compound, symmetry, system, theory, vacuum work function [eV]
tetragonal Ta5Mo4Pt(1 1 0) slab, #123, 6.8 Å thick, DFT-HSE06, 4.76